Calculated properties

According to r2SCAN+rVV10, the reaction Ru(dmbd)(CO)3 → Ru(dmbd)(CO)2* + CO* (Ru(dmbd)(CO)3 = tricarbonyl(2,3-dimethylbutadiene)ruthenium) on bare TaN(100) (cubic, distorted) (1.54 nm² surface unit cell) (remark: a structure isn't fully relaxed; an unconfirmed saddle; the ideal slab's distortion is peculiar to this cell) has a Ru-C distance at the transition state (a bond that the reaction breaks) of 2.50 Å and a lower bound on the transition state's imaginary frequency of 21 cm-1. At the r2SCAN+rVV10 level, the reaction Ru(tmm)(CO)3 → Ru(tmm)(CO)2* + CO* (Ru(tmm)(CO)3 = tricarbonyl(trimethylenemethane)ruthenium) on bare W2N(001) (tetragonal, β-Mo2N-type) (1.46 nm² surface unit cell) (remark: an unconfirmed saddle; the saddle may be that of another motion; the slab has a lower form) shows a Ru-C distance at the transition state (a bond that the reaction breaks) of 3.26 Å and a lower bound on the transition state's imaginary frequency of 18 cm-1.